When Mg2Pd4In3 (P-3m1) is calculated with HSE, the calculated energy gap is 0.00 eV.
When Pb2S3SeSn2 (#99) is calculated with HSE, the calculated energy gap is 0.35 eV.